Computed values

1. c-BN, $\mathrm{Mg_{B}}$, charge state -1: r2SCAN meta-GGA diagonal element of the isotropic on-site force-constant matrix of Mg 30.6 eV/Å²
2. zinc indium gallium oxide ZnInGaO$_4$ in R3m, no. 160, $\mathrm{Mg_{In}}$, ordered model, q = -1: r2SCAN meta-GGA on-site force constant of Mg along the softest direction 6.0 eV/Å², on-site IFC of Mg (intermediate axis) 9.4 eV/Å², maximum principal value of the onsite force-constant tensor Φ$_{ii}$ of the magnesium atom 9.4 eV/Å²